At the DFT-r2SCAN level, Sr3PdIn3Sn2 (P-62m) shows a small-sphere absorption in water over the 400–700 nm range of 17 μm²/μm³ and a small-sphere absorption in water over the 700–1350 nm range of 4.7 μm²/μm³.
According to DFT-r2SCAN, Zn$_{6}$CuPd (R-3m, no. 166) has a small-sphere absorption in water over the 400–700 nm range of 16 μm²/μm³ and a small-sphere absorption in water over the 700–1350 nm range of 3.7 μm²/μm³.
According to DFT-r2SCAN, VTiC$_{2}$ (P6$_{3}$/mmc, no. 194) has a small-sphere absorption in water over the 400–700 nm range of 13 μm²/μm³ and a small-sphere absorption in water over the 700–1350 nm range of 2.7 μm²/μm³.
At the DFT-r2SCAN level, PdSrLiAs$_{2}$ (I-4m2, no. 119) shows a small-sphere absorption in water over the 400–700 nm range of 16 μm²/μm³ and a small-sphere absorption in water over the 700–1350 nm range of 12 μm²/μm³.
At the DFT-r2SCAN level, Au$_{9}$AgMg$_{2}$ (P4/mmm, no. 123) shows a small-sphere absorption in water over the 400–700 nm range of 28 μm²/μm³ and a small-sphere absorption in water over the 700–1350 nm range of 1.2 μm²/μm³.
According to DFT-r2SCAN, CuCo$_{2}$Ti (Fm-3m, no. 225) has a small-sphere absorption in water over the 400–700 nm range of 11 μm²/μm³ and a small-sphere absorption in water over the 700–1350 nm range of 5.2 μm²/μm³.
According to DFT-r2SCAN, Pd$_{5}$Ti (Cmmm, no. 65) has a small-sphere absorption in water over the 400–700 nm range of 9.1 μm²/μm³ and a small-sphere absorption in water over the 700–1350 nm range of 3.1 μm²/μm³.
At the DFT-r2SCAN level, Pd$_{2}$Ni$_{3}$La (P6/mmm, no. 191) shows a small-sphere absorption in water over the 400–700 nm range of 16 μm²/μm³ and a small-sphere absorption in water over the 700–1350 nm range of 4.4 μm²/μm³.